According to r²SCAN+rVV10, PtTeSe₄ [C2/m, No. 12] has a nearest-neighbour bond length d(Pt–Se) of 2.54 angstrom and a nearest-neighbour bond length d(Te–Se) of 2.79 angstrom.
According to hybrid DFT (HSE06), the (0001) surface of Sr5V3O12F [P63/m] (ending in half a plane of Sr over 3 O, from the bulk band edges) has a conduction band minimum below the vacuum level of 1.22 eV.
At the PBE0 level, Cl on O's site next to interstitial O in monoclinic ZrO2 [P21/c] (remark: Cl_O–O_i(+3) has rearranged away from the named sites) shows an E_bind ((Cl_{O}–Oᵢ)••• from Cl_{O}• + Oᵢ••, energy released on pairing) of 0.44 eV.
At the DFT (r2SCAN) level, a CaCoN(101) slab [P4₂/mmc, No. 131] (terminated by half a layer of Co, with Ca beneath, from the bulk band edges) shows a conduction band minimum below the vacuum level of 2.42 eV.
At the r²SCAN with HSE06 band edges level, interstitial N in Y2(CN2)3 [C2/m] (in equilibrium with the phases into which the crystal would decompose) shows a formation energy with the Fermi level at midgap of 4.09 eV.
At the r²SCAN with HSE06 band edges level, Co on Ti's site in Ca4TiN4 [P-1] shows a (-2/-1) defect level above the top of the valence band of 2.38 eV and a (-2/-1) defect level below the bottom of the conduction band of 0.10 eV.
According to DFT (r2SCAN), a Sr₂Rh₄GaSb₃(001) slab [P4̄m2, No. 115] (Sr-terminated, with Rh beneath and, on the other side, Sb-terminated, with 2 Rh beneath) has an average surface formation energy of 1.01 J/m^2 and an azimuthally averaged mean surface stress (tensile > 0) of 0.8 N/m.
According to DFT (r2SCAN), the (0001) surface of BaPtTeO6 [P312] (ending in half a plane of Ba over 3 O, from the bulk band edges) has an E_vac − E_VBM of 3.32 eV.
At the r²SCAN+rVV10 with HSE06 band edges level, a silver antisite on the cadmium site (Ag_{Cd}) in AgCd₂GaSe₄ [I4̄2m, No. 121] shows a (-1/0) defect level above the top of the valence band of 0.51 eV and a (-1/0) defect level below the bottom of the conduction band of 0.93 eV.
According to DFT (r2SCAN), the (101) surface of LaRh2Ge2 [I4/mmm] (ending in La over Rh) has a workfunction of 2.22 eV.
According to r²SCAN+rVV10 with HSE06 band edges, the hydrogen vacancy (V_{H}) in C₁₄H₁₂Ag₂N₈S₂ [Aea2, No. 41] (8b (0.06, 0.33, 0.52), μi set by the competing phases the host would decompose into) (remark: further charges may be stable) has a formation energy with the Fermi level at midgap of 0.86 eV.
According to r²SCAN with HSE06 band edges, a gallium-for-germanium substitution (Ga_{Ge}) in Li₂GeF₆ [P4₂/mnm, No. 136] (remark: further charges may be stable) has a (-1/0) defect level above the top of the valence band of 3.24 eV and a (-1/0) defect level below the bottom of the conduction band of 5.57 eV.